cubic molybdenum in Im-3m, Bi solute atom at the (110) surface, (5 4 -1) vicinal slab, no reconstruction, steps ∥ [1-11], terraces 11.5 Å across, 1 Bi/8.1 Å of step, Bi-for-Mo substitution at the step edge; GGA-PBEsol (remark: converged only to about 0.04 eV); change in the work function from the clean surface's -0.05 eV
cubic copper in Fm-3m, Br atom adsorption on the (111) surface, unreconstructed stepped (332) surface, 11.7 Å wide terraces, close-packed B steps with triangular microfacets, one Br at the terrace center every 7.6 Å parallel to the step, each bound to 2 terrace Cu; GGA-PBEsol (remark: converged only to about 0.04 eV); change in the work function from the clean surface's 0.02 eV